Task: estimate the r²SCAN+SOC result for the BaIr2GaSn (100) surface (P4/nmm, tetragonal) (8.9 Å thin film) (remark: doubtful: it includes the strain energy of another functional's geometry).
Answer: surface energy per unit area 1.0 J/m2

Task: estimate the PET-OMat-S (machine-learned potential) result for the TaZn8 (100) surface (I4/mmm, tetragonal) (8.2 Å thin film).
Answer: surface energy per unit area 0.8 J/m2

Q: What does WC give for the ordered Ba2As0.5P0.5 (101) surface (P4/mmm, tetragonal) (13.2 Å thin film) (remark: doubtful: it includes the strain energy of another functional's geometry)?
A: The surface energy per unit area is 0.4 J/m2.

Q: What does PET-OMat-S (machine-learned potential) give for the Zr2W2C3 (11-20) surface (R-3m, rhombohedral) (7.8 Å thin film)?
A: The surface energy per unit area is 2.7 J/m2.

Task: estimate the LDA result for the ordered Rb0.8K0.2H (11-20) surface (R-3m, rhombohedral) (4.1 Å thin film) (remark: doubtful: it includes the strain energy of another functional's geometry).
Answer: surface energy per unit area 0.3 J/m2

Q: What does SevenNet-0 (machine-learned potential) give for the hexagonal TiB2 (10-11) surface (8.1 Å thin film)?
A: The surface energy per unit area is 2.6 J/m2.

Q: What does HSE06 give for the TaMo2C (11-20) surface (P6_3/mmc, hexagonal) (6.0 Å thin film) (remark: doubtful: it includes the strain energy of another functional's geometry)?
A: The surface energy per unit area is 3.0 J/m2.

Q: What does PBEsol give for the Hf2InC (11-20) surface (R3m, rhombohedral) (6.6 Å thin film)?
A: The surface energy per unit area is 2.3 J/m2.

Task: estimate the MACE-MPA-0 (machine-learned potential) result for the Ba2Cu2O3 (100) surface (C2/m, monoclinic) (19.4 Å thin film).
Answer: surface energy per unit area 0.5 J/m2

Task: estimate the HSE06 result for the (110) surface of Mn3Co5Ni2 (P4/mmm) (5.2 Å film) (remark: not the ground state; doubtful: it includes the strain energy of another functional's geometry).
Answer: surface energy per unit area 0.7 J/m2

Q: What does MACE-MPA-0 (machine-learned potential) give for the (11-20) surface of SrSbAsO6 (P312) (7.7 Å film)?
A: The surface energy per unit area is 1.0 J/m2.

Q: What does MACE-MPA-0 (machine-learned potential) give for the CaRh2B2 (010) surface (Fddd, orthorhombic) (9.2 Å thin film)?
A: The surface energy per unit area is 1.6 J/m2.

Task: estimate the r²SCAN+SOC result for the TaW2Mo (010) surface (Imm2, orthorhombic) (9.0 Å thin film).
Answer: surface energy per unit area 3.2 J/m2

Task: estimate the r2SCAN result for the Pt5NiCu6 (001) surface (Immm, orthorhombic) (17.1 Å thin film) (remark: doubtful: it includes the strain energy of another functional's geometry).
Answer: surface energy per unit area 1.9 J/m2

Task: estimate the HSEsol result for the InCdTiCl6 (11-20) surface (P312, trigonal) (6.6 Å thin film) (remark: doubtful: it includes the strain energy of another functional's geometry).
Answer: surface energy per unit area 0.1 J/m2

Task: estimate the LDA result for the (110) surface of Mg3AgCu2 (P4/mmm) (8.8 Å film) (remark: doubtful: it includes the strain energy of another functional's geometry).
Answer: surface energy per unit area 1.1 J/m2